Simulation summary

* dipolar dissociation (DD) channel e⁻ + BFCl → Cl⁻ + [BF]⁺ + e⁻ (gas phase): CCSD(T)//ωB97X-D3(BJ) (remark: not checked against measurements) thermochemical threshold energy at 0 K 10.29 eV
* BH2Cl(ads) → BHCl(ads) + H(ads) on the Cu(111) surface: harmonic transition-state theory on optB88-vdW//rev-vdW-DF2 (remark: the same calculation in rev-vdW-DF2 missed its lab check on barriers) log10 of the forward rate constant in s⁻¹ (200 °C) 7.8, log10 of the forward rate constant in s⁻¹ (300 °C) 8.7, log10 of the forward rate constant in s⁻¹ (400 °C) 9.4, log10 of the backward rate constant in s⁻¹ (300 °C, per site at unit coverages) 11.0, log10 of the reaction probability per collision from the gas (300 °C) -0.4
* interstitial O in amorphous In-Ga-Zn oxide (In:Ga:Zn = 3:1:2), at a site where it rests at charge 0 as a peroxide ion, with O bonded to Ga at 1.92 Å, Zn at 1.98 Å, and O bonded to Ga at 2.02 Å, Ga at 2.09 Å, Fermi level at the conduction band minimum, against ½O2: HISS (remark: a learned potential made the glass; not checked against measurements, and a related check on crystals missed; one site in one model) formation energy (charge 0) 0.79 eV, formation energy (charge -2) -1.08 eV
* a free-standing (10-10) film of 6 cation layers cut from wurtzite (P63mc) AlN, 2×1 cell, with 4 H2O taken up on each face per 31 Å² cell: LDA on r2SCAN+rVV10 geometries (remark: the same calculation in r2SCAN+rVV10 missed its lab check) surface energy (mean of both faces, relative to the crystal and free H2O at 0 K) -2.82 J/m2, energy change from the bare film (per H2O taken up, negative if favorable) -2.542 eV
* gas-phase dissociation Ru(OMe)2 → Ru(OMe) + OCH3: ωB97M-V//ωB97X-D3(BJ) (remark: not checked against measurements) bond dissociation energy at 0 K 3.30 eV
* trigonal FOY, Ti interstitial (Ti_i): hybrid DFT (HSE06) (remark: a lower state may be missing; a charge may not be stable; this method missed its lab check on levels) emission width at 300 K (electron capture at charge +3) 0.71 eV
* the gas-phase reaction PEt3 + HF → PEt2F + C2H6: PBE0-D3(BJ) magnitude of the transition state's imaginary frequency 676 cm-1, F-H distance in the transition state (breaking bond) 1.384 Å, P-C distance in the transition state (breaking bond) 2.388 Å, C-H distance in the transition state (forming bond) 1.226 Å, P-F distance in the transition state (forming bond) 2.132 Å
* hydroxylated m-ZrO2(-111) with 4.5 bridging OH/nm², bis(cyclopentadienyl)dimethylhafnium adsorbed, in-plane cell area 1.33 nm²: HSE06-D3(BJ)//r2SCAN+rVV10 (remark: not checked against measurements; includes a rearrangement of the surface) molecular adsorption energy (negative if bound) -1.40 eV
* gas-phase reaction NH3 + cyclo[CH2SiH2CH2SiH2] → CH3SiH2CH2SiH2NH2, second reactant: a molecular model of a carbosilane ring of two Si; surface modeled: a low-k organosilicate: PW6B95-D3(BJ)//ωB97X-D3(BJ) (remark: not checked against measurements) activation enthalpy at 298 K (from separated reactants, singlet path) 129.7 kJ/mol
* zincblende GaP, H interstitial (H_i), lowest formation energy configuration for each q: hybrid DFT (HSE06) (remark: not checked against measurements) lowest principal value of the elastic dipole (positive if it expands the crystal) (charge +1, Fermi level at the valence band top) 4.9 eV, middle principal value of the elastic dipole (positive if it expands the crystal) (charge +1, Fermi level at the valence band top) 4.9 eV, highest principal value of the elastic dipole (positive if it expands the crystal) (charge +1, Fermi level at the valence band top) 9.7 eV
* Hf(OEt)4 adsorbed on β-Si3N4(0001) with 6.0 NH2 and 6.0 NH per nm², coverage 0.67 × 10¹⁴ cm⁻², molecular state: HSE06-D3//r2SCAN+rVV10 (remark: not checked against measurements; counts from the monomer, though the vapour can be largely dimers) adsorption energy (negative if bound) -1.44 eV
* orthorhombic GeSe, Ni interstitial (Ni_i): r2SCAN+rVV10 with HSE06 band edges (remark: a lower state may be missing; such peaks were too low in GaN) emission peak if radiative (electron capture at charge +1) 0.68 eV
* amorphous SiO2 film surface with an areal OH density of 4.1/nm², reaction O-H* + MoO2Cl2 → O-MoO2Cl* + HCl at a full inhibitor layer of tris(dimethylamino)(methyl)silane (bound by SiMe(NMe2)3 + H* → SiC5H15N2* + C2H7N; 1.4 per nm²), less one molecule per cell,, in-plane cell area 1.45 nm²: r2SCAN+rVV10 (remark: not checked against measurements; one patch of a glass that a learned potential made; the slab has a lower form) transition-state energy (relative to the separated reactants) -0.18 eV, activation barrier (from the adsorbed state) 0.73 eV, reaction energy (from the separated reactants to the adsorbed products) -0.65 eV, reaction energy (from the separated reactants to the separated products) -0.10 eV
* NTi in Fm-3m, #225, H trapped at a vacancy of N: DFT (r2SCAN) (remark: not checked against measurements) log10 of the vacancies per host atom needed to trap half of the H (100 °C) -39.4, log10 of the vacancies per host atom needed to trap half of the H (400 °C) -21.9, log10 of the vacancies per host atom needed to trap half of the H (800 °C) -13.8
* SiO2/Si(001) (model 2), Si atom (bonded to 2 O at 1.59 to 1.61 Å, 1 F at 1.61 Å and 1 Si at 2.38 Å; bonded to the added F; 0.6 Å into the Si from the interface) at a regular Si-Si bond with added 2 F (charge 0; 1.1 Å into the Si from the interface) in a stack: PBEsol ΔSCF on HSE06 geometries (remark: atoms' shifts narrowly missed their lab check; one small model of the interface; the frozen core made Si's shifts 12% too large in test molecules) core-level Si 2p binding-energy shift (relative to the same atom without the defect) 0.90 eV, initial-state part of the Si 2p shift (relative to the same atom without the defect) 0.39 eV, final-state (screening) part of the Si 2p shift (relative to the same atom without the defect) 0.51 eV
* amorphous form of InGaZnO4, O atom (bonded to 1 In, 1 Ga and 1 Zn; 3.84 Å from the defect) at interstitial H (charge +1; as a hydroxyl; nearest metals Zn at 2.3 Å, Zn at 2.3 Å, Zn at 2.6 Å, Zn at 2.6 Å and In at 2.8 Å): DFT (r2SCAN) (remark: such values missed their lab check; a learned potential made the glass; the sign means little, as η is near 1) quadrupole coupling C_Q of ¹⁷O 4.45 MHz, field-gradient asymmetry η 0.91
* loss of a C atom from CH2C* to the Co(0001) surface, leaving CH2* + C*: rev-vdW-DF2 (remark: not checked against measurements) reaction energy (each species adsorbed separately) 0.66 eV
* amorphous In-Zn oxide (In:Zn = 1:5), O atom (bonded to 1 In and 3 Zn; 2.85 Å from the defect) at an O vacancy (charge 0; the missing O was bonded to 4 Zn; nearest metals Zn at 1.5 Å, Zn at 1.8 Å, Zn at 2.0 Å, Zn at 2.4 Å and Zn at 3.2 Å): DFT (r2SCAN) (remark: such values missed their lab check; a learned potential made the glass) quadrupole coupling C_Q of ¹⁷O 2.50 MHz, field-gradient asymmetry η 0.18
* BCl3 on unpassivated, bare Al(111), coverage 0.91 × 10¹⁴ cm⁻², molecular state: r2SCAN+rVV10 work function change on adsorption 0.49 eV
* gas-phase reaction Al(CH2CHCH2)Cl2 → Al(CH2CHCH2)Cl + Cl: a collision-limit estimate on ωB97M(2)//PBE0-D3(BJ) with Lindemann falloff (remark: not checked against measurements) log10 of an upper bound on the rate constant in s⁻¹ (300 °C, in 100 Pa of N2) -27.7
* gaseous WOI4, 10 Pa diluted in 100 Pa N2: unimolecular rate theory on ωB97M(2)//PBE0-D3(BJ) (remark: the same calculation in ωB97M-V missed its lab check on main-group rates) log10 of an upper bound on the total one-step unimolecular decomposition rate in s⁻¹ (100 °C) -1.4, log10 of an upper bound on the total one-step unimolecular decomposition rate in s⁻¹ (200 °C) 1.4, log10 of an upper bound on the total one-step unimolecular decomposition rate in s⁻¹ (300 °C) 3.1, log10 of an upper bound on the total one-step unimolecular decomposition rate in s⁻¹ (400 °C) 4.1, temperature at which an upper bound on the total one-step unimolecular decomposition rate reaches 0.01 s⁻¹ 85 °C
* bare NiAl(110) surface, Hf atom (bonded to 4 Cl, and to Ni of the surface) of intact adsorbed HfCl4, surface coverage 1.08 nm⁻²: r2SCAN on r2SCAN+rVV10 geometries Bader charge of Hf (ground state) 2.05 e, Bader charge of Hf (with the core hole, counting its charge) 1.71 e, adsorbate's gain of Bader electrons with the core hole (which overstates the charge transfer) 1.13
* gaseous CoI3⁺, rearranged, cation of: cobalt triiodide: ωB97M-V//ωB97X-D3(BJ) ground-state spin multiplicity 4
* gas-phase abstraction pathway from RhCl(PF3)2 + H to Rh(PF3)2 + HCl: PBE0-D3(BJ)//ωB97X-D3(BJ) (remark: the same calculation in ωB97M-V missed its lab check on activation energies; the saddle lies below the separated products; part of the path wasn't followed, so the barrier may be higher) transition-state enthalpy at 298 K (relative to the separated reactants, doublet path) -128.9 kJ/mol
* hexagonal La2O3 in P-3m1, #164, missing La atom (VLa), charge -2, spin 1/2, about Cs symmetry, nucleus: La with 7 O at 2.29 to 2.93 Å, 4.86 Å from the atom with the most spin: hybrid DFT (HSE06) (remark: this charge is never the stable one; the state is in doubt; the isotropic part lacks core polarization) principal ¹³⁹La hyperfine value (smallest in size) 16.0 MHz, principal ¹³⁹La hyperfine value (middle in size) 16.2 MHz, principal ¹³⁹La hyperfine value (largest in size) 59.8 MHz
* clean GaAs(001)-β2(2×4), reaction AsH2C(CH3)3(g) → AsHC(CH3)3* + H* (dissociative adsorption; AsHC(CH3)3 goes to the Ga atom and H to the As atom) at a threefold atom at the trench's edge and the dimer atom that it bears (bare Ga and bare As), 2.55 nm² cell: ωB97M-V//r2SCAN+rVV10 (remark: not checked against measurements) adsorption energy before reaction (negative if bound) -1.21 eV, reaction energy (from the separated reactants to the product) -1.00 eV
* hcp Ru in P63/mmc, V migration by the vacancy mechanism, path: the lowest for long-range travel, on Ru's site, paired with a vacancy of Ru: DFT-PBEsol migration barrier 2.08 eV
* Si3Ge (P-4m2) with Sn on 6.25% of the Ge sites (7.5×10²⁰ cm⁻³), ordered alloy, periodic array of neutral dopants, at the undoped r2SCAN lattice, no spin-orbit coupling: LAK on r2SCAN geometries (remark: the same calculation in HSE06 missed its lab check) calculated change in the band gap on doping (between the host-like band edges) -0.032 eV
* wurtzite AlN with Ca on 8.33% of the cation sites and Si on 8.33% of the cation sites, (0001) film at +2% biaxial strain, one quasi-random Al40Ca4Si4N48 cell, single domain: r2SCAN+rVV10 (remark: not checked against measurements) piezoelectric constant e33 1.91 C/m², piezoelectric constant e31 -0.44 C/m², piezoelectric constant e15 -0.22 C/m², piezoelectric constant e31,f of a clamped film -1.16 C/m²
* aqueous Si-O scission with HF as the etching species (Si(OH)3-OSiH3 cluster for SiO2), no further explicit waters, etchant at 1 mol/L, an alternative to the lowest path found, associative path: DLPNO-CCSD(T)/CBS//B3LYP-D4 plus ωB97M-V/SMD solvation (remark: this method missed its lab check) Gibbs energy barrier at 25 °C (largest rise from the reactants or any minimum reached first) 107.4 kJ/mol
* the gas-phase dissociative ionization e⁻ + TaI4 → TaI3 + I⁺ + 2 e⁻: B2GP-PLYP-D3(BJ)//ωB97X-D3(BJ) (remark: not checked against measurements; includes a large, rough spin-orbit shift; a ground state's spin is unsure) thermochemical threshold energy at 0 K 13.68 eV
* CuAu-type As2GaIn, arsenic–gallium divacancy (VAs–VGa), In and Ga in alternate (001) planes (the real alloy is mostly random), charge 0, atom: In with 3 As at 2.58 to 2.59 Å, 3.1 Å from the defect: HSE06 ΔSCF on r2SCAN geometries (remark: such values missed their lab check, which had only other elements; one k-point can split like atoms by about 0.3 eV) core-level In 3d binding-energy shift (relative to the perfect crystal) 0.72 eV